Calculated properties

a-InGaZnO₄, O atom (bonded to 2 In, 1 Ga and 1 Zn at 1.86 to 2.20 Å), defect-free quenched configuration #7 | LAK on r2SCAN geometries (remark: such values missed their lab check; a learned potential made the glass) | C_Q (e²qQ/h) of ¹⁷O: -2.79 MHz